crystal  symmetry  system  functional  remark  substitution energy [eV]
L12 titanium trialuminide  Pm-3m, No. 221  In(Ti), on 1 of 8 sublattice sites  BEEF-vdW  -  3.10
LuAlO3  Imma  Cd substituting for Al, 1 in 8  DFT (LDA)  doubtful: it includes the strain energy of another functional's geometry  8.95
cubic Cd3MgSe4  P-43m, No. 215  Sb(Se), on 1 of 16 sublattice sites  r2SCAN+D4+SOC  doubtful: it includes the strain energy of another functional's geometry  2.84
orthorhombic C3Ge3Si5Sn  Pmm2, No. 25  P(C) (site 1 of 3), on 1 of 12 sublattice sites  r2SCAN+SOC  doubtful: it includes the strain energy of another functional's geometry  -0.73
cubic wolfram  Im-3m, No. 229  Ta(W), on 1 of 32 sublattice sites  MACE-MPA-0 (machine-learned potential)  -  -0.50
tetragonal As6Ga5In  P-4m2, No. 115  Si(Ga) (site 3 of 3), on 1 of 20 sublattice sites  hybrid DFT (HSE06)  -  1.75
tetragonal In2Pd3Zn  P4/mmm, No. 123  Ni(Pd) (next to 4 In, 6 Pd and 4 Zn), on 1 of 12 sublattice sites  PET-OMat-S (machine-learned potential)  -  0.87
monoclinic FeO3Rb3  C2/m, No. 12  N(O) (5-fold site), on 1 of 12 sublattice sites  hybrid DFT (HSE06)  -  4.51